First-principles data

When single Au atom on free-standing graphene with a C monovacancy whose 3 edge atoms are substituted by N (initial adsorption site, periodic layer of 71 atoms per supercell) is calculated with r2SCAN+rVV10, the work function on the adatom side of the sheet is 4.14 eV. When a shorted capacitor of polar (Pca21) Hf0.5Zr0.5O2 (111) between Rh(111) electrodes (6 cation planes thick, ordered alloy, fcc Rh strained to fit the film, abrupt single-domain model, polarization counted from cubic fluorite, polarized from bottom to top, with one O vacancy just above cation plane 5 from the bottom (by its place in the cubic fluorite), on a site that is threefold in the bulk, one per 45 Å², neutral cell) is calculated with r2SCAN+rVV10 (remark: not checked against measurements; the defect is spread over several sites), the uncorrected vacancy formation energy referenced to O2 at 0 K is 5.13 eV, the electrons transferred from defect to bottom-electrode atoms (Bader) is 0.10 and the Bader electron transfer from the defect to the top electrode atoms is 0.66. When single Ga atom on free-standing monolayer 1H-MoS2 with a V_MoS6 vacancy complex (one Mo and its six S neighbours missing) is calculated with rev-vdW-DF2 on r2SCAN+rVV10 geometries (remark: the same calculation in r2SCAN+rVV10 missed its lab check; the empty opening is metastable), the E_b at the lowest-energy site, relative to the free atom (positive = bound) is 6.03 eV and the energy at the global minimum site vs. adatom on the pristine sheet is -4.72 eV. We ran r2SCAN+rVV10 on the etch step (*N)3Si(NH2) + HCl(g) → (*N)3SiCl + NH3(g) (HCl replacing NH2) on amorphous Si3N4 with 4.3 NH2 and 4.3 NH per nm² (at the Si that starts bonded to N at 1.72, N at 1.75, N at 1.77 and N at 1.77 Å, whose 1.72 Å bond breaks, 1.16 nm² cell) (remark: one patch of a glass that a learned potential made; one site of one small amorphous model; the saddle covers only a later part of the step; the surface is metastable, as it has a lower form) and found that its outward dipole moment of the cell at the TS relative to the unreacted surface is -0.12 e Å, its Hirshfeld charge on the reacting Si atom at the transition state is 0.49 e, its Hirshfeld charge on the reacting N atom at the transition state is -0.22 e, its Hirshfeld charge on the reacting Cl atom at the transition state is -0.19 e and its Hirshfeld charge on the reacting H atom at the transition state is 0.10 e. We ran r2SCAN with HSE06 band edges on Mg on Hf's site in HfO2 in P42/nmc (remark: the host's gap may be too narrow; the carriers probably lie mostly on the host's atoms) and found that its E(+2/0) - E_VBM is 0.87 eV, its E_CBM - E(+2/0) is 5.50 eV, its E(0/-2) - E_VBM is 1.45 eV and its E_CBM - E(0/-2) is 4.92 eV. We ran transition-state theory on r2SCAN+rVV10 on the reaction O-H* + RuO4 → O-RuO3(OH)* at a full inhibitor layer of 1,2,4-triazole (bound by triazole + OH* → C2H2N3* + H2O; 3.4 per nm²), less one molecule per cell, on OH-terminated amorphous SiO2 (4.1 OH nm⁻²) (1.45 nm² supercell, gas pressure 10 Pa) (remark: not checked against measurements; one patch of a glass that a learned potential made; the slab has a lower form; with estimated vibrations) and found that its base-10 logarithm of the Arrhenius A factor for reaction from the adsorbed precursor state in s⁻¹ at 250 °C is 11.2 and its log10 of the first-order rate constant for reaction of the adsorbed species, in s⁻¹, at 250 °C is -0.9. We ran RPBE//rev-vdW-DF2 on the surface reaction between WCl5* and AlH2* giving WCl4* and AlH2Cl* on tungsten (110) (remark: this method puts whole depositions too far uphill) and found that its Δ_rE for separately adsorbed species is -1.07 eV. When a single Al dopant replacing a host atom 1.8 Å under the Ir(100) surface is calculated with RPBE on rescaled rev-vdW-DF2 geometries (remark: the same calculation in rev-vdW-DF2 missed its lab check on pure metals; the real surface reconstructs, unlike this one), the Al_Ir defect formation energy with chemical potentials from solid Al and solid Ir is -1.54 eV and the solute segregation energy (zero at the corresponding site 3.8 Å deep, negative where this site is more stable) is -0.22 eV. We ran DFT (PBEsol) on anatase TiO2 with 3 Si for Ti in 8 formula units (one quasi-random cell, stress-free) (remark: the same calculation in r2SCAN+rVV10 missed its lab check; these methods wrongly put other TiO2 phases below rutile) and found that its E_rel (rutile reference) is -8.2 meV per formula unit. When the surface reaction BF3_ads → BF2_ads + F_ads on single-crystal Rh(211) is calculated with harmonic transition-state theory on RPBE//rev-vdW-DF2, the lg(k_rev/s⁻¹) at 300 °C, site-normalised, unit coverages is 9.2 and the base-10 logarithm of the reactive sticking coefficient at 300 °C is -12.3. When the reaction H* + H* → H2(g) (recombinative desorption) with one atom from each of two neighbouring top atoms that aren't dimerised (GeH-H and GeH-H) on H-covered Ge(001)-2×1 (2.56 nm² cell) is calculated with r2SCAN+rVV10, the d(H–H) at the TS (bond formed) is 0.76 Å, the TS bond length of the shorter of the two Ge–H bonds that are cleaved is 2.59 Å, the R(Ge-H) in the transition-state geometry, longer of the two bonds broken is 2.59 Å and the lower bound on the magnitude of the imaginary frequency at the transition state is 321 cm⁻¹. We ran RPBE on r2SCAN geometries on the stacking fault in the (110) plane of tungsten disilicide (WSi2) in I4/mmm (1/4[1-11] shift, biaxially compressed by 2% parallel to the fault) (remark: the same calculation in r2SCAN missed its lab check) and found that its planar fault energy is 522 mJ/m². We ran HSE06 (relaxed in HSE06) on oxygen vacancy in amorphous In–Ga–O (In:Ga = 3:1) (N = 180 atoms, sample 1, E_F − E_CBM = 0, with respect to ½O2) (remark: a learned potential made the glass; not checked against measurements) and found that its E_f + E_m (lowest formation energy, long-range migration barrier), q = +2 is 2.77 eV. We ran RPBE//rev-vdW-DF2 on the reaction MoO2(acac)2(g) + CH3CH2OH(g) → Mo(s) + 5 CH2CHOH(g) + 2 CO(g) (acac: acetylacetonate) (remark: this method missed its lab check, putting depositions too far uphill) and found that its electronic reaction energy ΔE_r is 7.04 eV, its ΔG_rxn (200 °C, each gas at 1 bar) is 2.75 eV, its ΔG_rxn (300 °C, each gas at 1 bar) is 1.92 eV and its ΔG_rxn (400 °C, each gas at 1 bar) is 1.11 eV. We ran r2SCAN meta-GGA on an O atom (bonded to 2 In and 1 Zn; to 1 In and 2 Zn without the defect; 2.36 Å from the defect) at interstitial H (charge -1; as H on metal; nearest metals Zn at 1.6 Å, In at 2.1 Å, In at 2.3 Å, Zn at 2.6 Å and Zn at 3.1 Å) in amorphous In-Zn oxide (In:Zn = 1:1) (remark: such values missed their lab check; a learned potential made the glass; usually not the lowest form at this charge; includes a lasting rearrangement of the glass) and found that its NQCC C_Q for ¹⁷O is 3.70 MHz and its quadrupolar asymmetry parameter η_Q is 0.41. We ran r2SCAN meta-GGA on Ag on Cu's site in amorphous Cu50Zr50 (mean over sites) (remark: a learned potential made the glass) and found that its Bader charge on the Ag atom is -1.32 e, its volume of the Bader basin of Ag is 22.2 Å³, its Ag magmom is 0.0 Bohr magnetons and its shortest interatomic distance from Ag is 2.59 Å.